{"compound": "low-density a-InGaZnO4 (ρ = 5.24 g/cm³)", "system": "Ga atom (neighbours O at 1.86, 1.88 and 1.88 Å; H at 1.57 Å; nearest metal Zn at 2.96 Å; 1.57 Å from the defect) at an O vacancy holding one H (charge 0; as H on metal; the missing O was bonded to 2 Ga and 2 Zn; nearest metals Ga at 1.7 Å, Zn at 2.5 Å, Ga at 2.9 Å, In at 3.3 Å and Zn at 3.5 Å)", "method": "r²SCAN", "remark": "a learned potential made the glass; this form is never the stable one in HSE06", "Ns↑ − Ns↓ in the atom's PAW sphere [electrons]": 0.003, "atomic p spin population (PAW sphere) [electrons]": 0.005, "net spin of d character in the atom's projector augmented-wave sphere [electrons]": 0.001}
{"compound": "amorphous mixed oxide of indium, gallium and zinc in the atomic proportions 1:4:1", "system": "Ga atom (neighbours O at 1.84, 1.86 and 1.86 Å; nearest metal Ga at 2.90 Å; 1.81 Å from the defect) with the most spin in its sphere at an O vacancy (charge +1; the missing O was bonded to 1 In and 2 Ga; nearest metals Ga at 1.5 Å, Ga at 1.8 Å, In at 2.2 Å, Ga at 3.4 Å and In at 3.4 Å)", "method": "HSE06 on r²SCAN geometries", "remark": "a learned potential made the glass; this form is never the stable one in HSE06", "Ns↑ − Ns↓ in the atom's PAW sphere [electrons]": 0.050, "atomic p spin population (PAW sphere) [electrons]": 0.082, "net spin of d character in the atom's projector augmented-wave sphere [electrons]": 0.018}
{"compound": "amorphous mixed oxide of indium, gallium and zinc in the atomic proportions 1:3:2", "system": "Ga atom (neighbours O at 1.87, 1.88 and 1.89 Å; nearest metal Zn at 2.90 Å; 1.75 Å from the defect) with the most spin in its sphere at an O vacancy (charge +1; the missing O was bonded to 2 Ga and 2 Zn; nearest metals Zn at 1.6 Å, Ga at 1.8 Å, Ga at 2.3 Å, Zn at 2.4 Å and Ga at 3.4 Å)", "method": "r²SCAN", "remark": "a learned potential made the glass; this form is never the stable one in HSE06", "Ns↑ − Ns↓ in the atom's PAW sphere [electrons]": 0.114, "atomic p spin population (PAW sphere) [electrons]": 0.100, "net spin of d character in the atom's projector augmented-wave sphere [electrons]": 0.006}
{"compound": "amorphous mixed oxide of indium, gallium and zinc in the atomic proportions 3:1:2", "system": "In atom (neighbours O at 2.10, 2.15, 2.17, 2.20, 2.21 and 2.21 Å; nearest metal Zn at 2.93 Å; 4.2 Å from the defect) at interstitial H (charge 0; as H on metal; nearest metals Zn at 1.7 Å, In at 2.6 Å, In at 2.7 Å, Zn at 3.0 Å and Ga at 3.0 Å)", "method": "LAK on r²SCAN geometries", "remark": "a learned potential made the glass; the structure isn't a minimum in HSE06; this form is never the stable one in HSE06", "Ns↑ − Ns↓ in the atom's PAW sphere [electrons]": 0.001, "atomic p spin population (PAW sphere) [electrons]": 0.002, "net spin of d character in the atom's projector augmented-wave sphere [electrons]": 0.002}
{"compound": "amorphous mixed oxide of indium, gallium and zinc in the atomic proportions 1:2:1", "system": "Zn atom (neighbours O at 1.87, 1.93 and 1.93 Å; nearest metal Ga at 3.13 Å; 2.02 Å from the defect) at an O vacancy holding two H (charge +1; as H2; the missing O was bonded to 1 In, 1 Ga and 1 Zn; nearest metals Ga at 2.0 Å, Zn at 2.0 Å, In at 2.9 Å, Ga at 3.1 Å and Ga at 3.2 Å)", "method": "LAK on r²SCAN geometries", "remark": "a learned potential made the glass; this form is never the stable one in HSE06", "Ns↑ − Ns↓ in the atom's PAW sphere [electrons]": 0.016, "atomic p spin population (PAW sphere) [electrons]": 0.026, "net spin of d character in the atom's projector augmented-wave sphere [electrons]": 0.014}
{"compound": "amorphous In-Ga mixed oxide with a molar In-to-Ga ratio of 2:1", "system": "O atom (neighbours Ga at 2.02 Å (which has 5 O), In at 2.07 Å (4 O), In at 2.11 Å (5 O); 2.94 Å from the defect) at an O vacancy (charge +1; the missing O was bonded to 4 In; nearest metals In at 2.1 Å, In at 2.2 Å, In at 2.4 Å, In at 2.5 Å and Ga at 3.4 Å)", "method": "r²SCAN", "remark": "a learned potential made the glass; it may ionize in a larger cell; this form is never the stable one in HSE06", "Ns↑ − Ns↓ in the atom's PAW sphere [electrons]": 0.006, "atomic p spin population (PAW sphere) [electrons]": 0.055}
{"compound": "amorphous Ga-Zn mixed oxide with a molar Ga-to-Zn ratio of 1:1", "system": "O atom (neighbours Ga at 1.84 Å (which has 4 O), Ga at 1.87 Å (3 O), Zn at 1.96 Å (3 O); 3.02 Å from the defect) at an O vacancy holding two H (charge +1; as H2; the missing O was bonded to 2 Ga and 2 Zn; nearest metals Ga at 1.9 Å, Zn at 2.4 Å, Zn at 3.0 Å, Zn at 3.0 Å and Ga at 3.1 Å)", "method": "r²SCAN", "remark": "a learned potential made the glass; this form is never the stable one in HSE06", "Ns↑ − Ns↓ in the atom's PAW sphere [electrons]": 0.017, "atomic p spin population (PAW sphere) [electrons]": 0.051}
{"compound": "amorphous Ga-Zn oxide (Ga:Zn = 5:1)", "system": "O atom (neighbours Ga at 1.81 Å (which has 3 O), Ga at 2.01 Å (5 O), Ga at 2.11 Å (5 O); 3.0 Å from the defect) at an O vacancy holding one H (charge 0; as H on metal; the missing O was bonded to 3 Ga; nearest metals Ga at 1.3 Å, Ga at 1.7 Å, Ga at 2.8 Å, Ga at 3.3 Å and Ga at 3.5 Å)", "method": "r²SCAN", "remark": "a learned potential made the glass; this form is never the stable one in HSE06", "Ns↑ − Ns↓ in the atom's PAW sphere [electrons]": 0.004, "atomic p spin population (PAW sphere) [electrons]": 0.051}
{"compound": "amorphous mixed oxide of indium, gallium and zinc in the atomic proportions 1:1:2", "system": "In atom (neighbours O at 2.06, 2.07, 2.10, 2.15 and 2.16 Å; nearest metal Zn at 3.00 Å; 4.77 Å from the defect) at an O vacancy (charge +1; the missing O was bonded to 1 In and 2 Ga; nearest metals Ga at 1.8 Å, In at 2.3 Å, Ga at 3.0 Å, Zn at 3.1 Å and Ga at 3.4 Å)", "method": "r²SCAN", "remark": "a learned potential made the glass; it may ionize in a larger cell; this form is never the stable one in HSE06", "Ns↑ − Ns↓ in the atom's PAW sphere [electrons]": 0.012, "atomic p spin population (PAW sphere) [electrons]": 0.005, "net spin of d character in the atom's projector augmented-wave sphere [electrons]": 0.002}
{"compound": "amorphous Ga-Zn oxide (Ga:Zn = 1:2)", "system": "Ga atom (neighbours O at 1.82, 1.84, 1.88 and 1.88 Å; nearest metal Ga at 2.83 Å; 4.14 Å from the defect) at an O vacancy (charge +1; the missing O was bonded to 1 Ga and 2 Zn; nearest metals Ga at 1.8 Å, Zn at 2.1 Å, Zn at 2.3 Å, Zn at 3.2 Å and Ga at 3.4 Å)", "method": "HSE06 on r²SCAN geometries", "remark": "a learned potential made the glass; it may ionize in a larger cell; this form is never the stable one in HSE06", "Ns↑ − Ns↓ in the atom's PAW sphere [electrons]": 0.005, "atomic p spin population (PAW sphere) [electrons]": 0.003, "net spin of d character in the atom's projector augmented-wave sphere [electrons]": 0.001}
{"compound": "amorphous In-Ga mixed oxide with a molar In-to-Ga ratio of 1:1", "system": "Ga atom (neighbours O at 1.83, 1.85, 1.85 and 1.88 Å; nearest metal Ga at 3.08 Å; 5.22 Å from the defect) at an O vacancy (charge +1; the missing O was bonded to 3 In; nearest metals In at 2.0 Å, In at 2.1 Å, In at 2.5 Å, Ga at 3.4 Å and In at 3.4 Å)", "method": "LAK on r²SCAN geometries", "remark": "a learned potential made the glass; this form is never the stable one in HSE06", "Ns↑ − Ns↓ in the atom's PAW sphere [electrons]": 0.001, "atomic p spin population (PAW sphere) [electrons]": 0.002, "net spin of d character in the atom's projector augmented-wave sphere [electrons]": 0.001}
{"compound": "amorphous In-Ga mixed oxide with a molar In-to-Ga ratio of 1:2", "system": "In atom (neighbours O at 2.05, 2.05, 2.13, 2.19 and 2.23 Å; nearest metal Ga at 3.11 Å; 4.66 Å from the defect) at an O vacancy (charge +1; the missing O was bonded to 3 Ga; nearest metals Ga at 1.8 Å, Ga at 2.3 Å, Ga at 2.7 Å, Ga at 2.9 Å and Ga at 3.0 Å)", "method": "LAK on r²SCAN geometries", "remark": "a learned potential made the glass; it may ionize in a larger cell; this form is never the stable one in HSE06", "Ns↑ − Ns↓ in the atom's PAW sphere [electrons]": 0.004, "atomic p spin population (PAW sphere) [electrons]": 0.002, "net spin of d character in the atom's projector augmented-wave sphere [electrons]": 0.001}
{"compound": "amorphous Ga-Zn mixed oxide with a molar Ga-to-Zn ratio of 2:1", "system": "Zn atom (neighbours O at 1.91, 1.93, 1.94 and 2.03 Å; nearest metal Zn at 2.91 Å; 4.03 Å from the defect) at interstitial H (charge 0; as H on metal; nearest metals Zn at 1.7 Å, Zn at 1.8 Å, Zn at 2.1 Å, Ga at 3.3 Å and Ga at 3.5 Å)", "method": "LAK on r²SCAN geometries", "remark": "a learned potential made the glass; this form is never the stable one in HSE06", "Ns↑ − Ns↓ in the atom's PAW sphere [electrons]": -0.003, "atomic p spin population (PAW sphere) [electrons]": -0.002, "net spin of d character in the atom's projector augmented-wave sphere [electrons]": 0.010}
{"compound": "amorphous mixed oxide of indium, gallium and zinc in the atomic proportions 2:1:1", "system": "In atom (neighbours O at 2.11, 2.17, 2.17, 2.18 and 2.21 Å; nearest metal Ga at 3.11 Å; 2.64 Å from the defect) at an O vacancy holding one H (charge 0; as H on metal; the missing O was bonded to 3 In and 1 Zn; nearest metals Ga at 1.7 Å, In at 1.8 Å, In at 2.3 Å, Zn at 2.9 Å and In at 3.6 Å)", "method": "HSE06 on r²SCAN geometries", "remark": "a learned potential made the glass; this form is never the stable one in HSE06", "Ns↑ − Ns↓ in the atom's PAW sphere [electrons]": 0.005, "atomic p spin population (PAW sphere) [electrons]": 0.003, "net spin of d character in the atom's projector augmented-wave sphere [electrons]": 0.001}
{"compound": "amorphous mixed oxide of indium, gallium and zinc in the atomic proportions 1:3:6", "system": "Zn atom (neighbours O at 1.90, 1.94, 2.02 and 2.04 Å; nearest metal Ga at 2.88 Å; 4.12 Å from the defect) at interstitial H (charge 0; as H on metal; nearest metals Zn at 1.7 Å, In at 2.3 Å, Zn at 2.5 Å, Ga at 2.6 Å and Ga at 3.2 Å)", "method": "r²SCAN", "remark": "a learned potential made the glass; the structure isn't a minimum in HSE06; this form is never the stable one in HSE06", "Ns↑ − Ns↓ in the atom's PAW sphere [electrons]": 0.000, "atomic p spin population (PAW sphere) [electrons]": 0.006, "net spin of d character in the atom's projector augmented-wave sphere [electrons]": 0.016}
{"compound": "amorphous In-Ga mixed oxide with a molar In-to-Ga ratio of 1:5", "system": "Ga atom (neighbours O at 1.91, 1.92, 1.95, 2.02 and 2.06 Å; nearest metal Ga at 2.96 Å; 5.12 Å from the defect) at an O vacancy (charge +1; the missing O was bonded to 4 Ga; nearest metals Ga at 1.9 Å, Ga at 2.2 Å, Ga at 2.3 Å, Ga at 2.4 Å and Ga at 3.5 Å)", "method": "HSE06 on r²SCAN geometries", "remark": "a learned potential made the glass; it may ionize in a larger cell; this form is never the stable one in HSE06", "Ns↑ − Ns↓ in the atom's PAW sphere [electrons]": 0.006, "atomic p spin population (PAW sphere) [electrons]": 0.003, "net spin of d character in the atom's projector augmented-wave sphere [electrons]": 0.001}
{"compound": "amorphous mixed oxide of indium, gallium and zinc in the atomic proportions 5:1:3", "system": "In atom (neighbours O at 2.11, 2.12, 2.12, 2.14 and 2.15 Å; nearest metal Ga at 3.04 Å; 4.42 Å from the defect) at an O vacancy (charge +1; the missing O was bonded to 3 In and 1 Zn; nearest metals Zn at 1.9 Å, In at 2.1 Å, In at 2.2 Å, In at 2.8 Å and Zn at 3.0 Å)", "method": "LAK on r²SCAN geometries", "remark": "a learned potential made the glass; it may ionize in a larger cell; this form is never the stable one in HSE06", "Ns↑ − Ns↓ in the atom's PAW sphere [electrons]": 0.006, "atomic p spin population (PAW sphere) [electrons]": 0.004, "net spin of d character in the atom's projector augmented-wave sphere [electrons]": 0.001}
{"compound": "amorphous mixed oxide of indium, gallium and zinc in the atomic proportions 3:2:1", "system": "Ga atom (neighbours O at 1.85, 1.86 and 1.90 Å; nearest metal Ga at 3.03 Å; 2.02 Å from the defect) with the most spin in its sphere at an O vacancy holding two H (charge +1; as H2; the missing O was bonded to 2 In, 1 Ga and 1 Zn; nearest metals Ga at 2.0 Å, Zn at 2.6 Å, In at 2.8 Å, In at 3.1 Å and In at 3.6 Å)", "method": "LAK on r²SCAN geometries", "remark": "a learned potential made the glass; it may ionize in a larger cell; this form is never the stable one in HSE06", "Ns↑ − Ns↓ in the atom's PAW sphere [electrons]": 0.142, "atomic p spin population (PAW sphere) [electrons]": 0.116, "net spin of d character in the atom's projector augmented-wave sphere [electrons]": 0.005}
{"compound": "amorphous Ga-Zn mixed oxide with a molar Ga-to-Zn ratio of 1:5", "system": "Ga atom (neighbours O at 1.83, 1.86, 1.86 and 1.89 Å; nearest metal Zn at 2.91 Å; 5.05 Å from the defect) at an O vacancy (charge +1; the missing O was bonded to 4 Zn; nearest metals Zn at 1.8 Å, Zn at 2.3 Å, Zn at 2.5 Å, Zn at 2.7 Å and Zn at 3.1 Å)", "method": "HSE06 on r²SCAN geometries", "remark": "a learned potential made the glass; it may ionize in a larger cell; this form is never the stable one in HSE06", "Ns↑ − Ns↓ in the atom's PAW sphere [electrons]": 0.004, "atomic p spin population (PAW sphere) [electrons]": 0.004, "net spin of d character in the atom's projector augmented-wave sphere [electrons]": 0.001}
{"compound": "amorphous In-Ga-Zn oxide (In:Ga:Zn = 3:1:1)", "system": "In atom (neighbours O at 2.04, 2.06, 2.11 and 2.18 Å; nearest metal Ga at 3.06 Å; 2.29 Å from the defect) at an O vacancy (charge +1; the missing O was bonded to 2 In, 1 Ga and 1 Zn; nearest metals Ga at 1.6 Å, In at 2.2 Å, In at 2.3 Å, Zn at 2.6 Å and Ga at 3.2 Å)", "method": "LAK on r²SCAN geometries", "remark": "a learned potential made the glass; the structure isn't a minimum in HSE06; it may ionize in a larger cell; this form is never the stable one in HSE06", "Ns↑ − Ns↓ in the atom's PAW sphere [electrons]": 0.006, "atomic p spin population (PAW sphere) [electrons]": 0.000, "net spin of d character in the atom's projector augmented-wave sphere [electrons]": 0.003}
{"compound": "amorphous In-Zn oxide (In:Zn = 1:3)", "system": "O atom (neighbours Zn at 1.97 Å (which has 5 O), In at 2.06 Å (3 O), In at 2.28 Å (6 O); 3.36 Å from the defect) at an O vacancy (charge +1; the missing O was bonded to 2 In and 2 Zn; nearest metals In at 1.8 Å, In at 2.3 Å, Zn at 2.5 Å, Zn at 2.9 Å and Zn at 2.9 Å)", "method": "HSE06 on r²SCAN geometries", "remark": "a learned potential made the glass; it may ionize in a larger cell; this form is never the stable one in HSE06", "Ns↑ − Ns↓ in the atom's PAW sphere [electrons]": 0.006, "atomic p spin population (PAW sphere) [electrons]": 0.075}
{"compound": "amorphous mixed oxide of indium, gallium and zinc in the atomic proportions 5:1:6", "system": "Zn atom (neighbours O at 1.98, 2.02 and 2.05 Å; H at 1.89 Å; nearest metal Zn at 2.82 Å; 1.89 Å from the defect) at an O vacancy holding two H (charge +1; as two H on metals; the missing O was bonded to 4 Zn; nearest metals Zn at 1.8 Å, Zn at 1.9 Å, Zn at 1.9 Å, Zn at 2.1 Å and Ga at 3.5 Å)", "method": "LAK on r²SCAN geometries", "remark": "a learned potential made the glass; the structure isn't a minimum in HSE06; this form is never the stable one in HSE06", "Ns↑ − Ns↓ in the atom's PAW sphere [electrons]": -0.002, "atomic p spin population (PAW sphere) [electrons]": 0.009, "net spin of d character in the atom's projector augmented-wave sphere [electrons]": 0.017}
{"compound": "amorphous mixed oxide of indium, gallium and zinc in the atomic proportions 4:2:3", "system": "H atom (neighbours Zn at 1.78 Å (which has 4 O); nearest O at 2.09 and 2.16 Å) with the most spin in its sphere at interstitial H (charge 0; as H on metal; nearest metals Zn at 1.8 Å, Ga at 2.6 Å, Zn at 2.8 Å, In at 2.8 Å and In at 3.1 Å)", "method": "LAK on r²SCAN geometries", "remark": "a learned potential made the glass; the structure isn't a minimum in HSE06; this form is never the stable one in HSE06", "Ns↑ − Ns↓ in the atom's PAW sphere [electrons]": 0.261}
{"compound": "amorphous In-Zn mixed oxide with a molar In-to-Zn ratio of 1:1", "system": "Zn atom (neighbours O at 1.89, 1.96, 2.05 and 2.11 Å; H at 1.77 Å; nearest metal In at 3.01 Å; 1.77 Å from the defect) at an O vacancy holding two H (charge +1; as two H on metals; the missing O was bonded to 2 In and 1 Zn; nearest metals Zn at 1.8 Å, In at 2.1 Å, In at 2.2 Å, In at 3.2 Å and In at 3.4 Å)", "method": "LAK on r²SCAN geometries", "remark": "a learned potential made the glass; the structure isn't a minimum in HSE06; this form is never the stable one in HSE06", "Ns↑ − Ns↓ in the atom's PAW sphere [electrons]": -0.010, "atomic p spin population (PAW sphere) [electrons]": -0.006, "net spin of d character in the atom's projector augmented-wave sphere [electrons]": 0.092}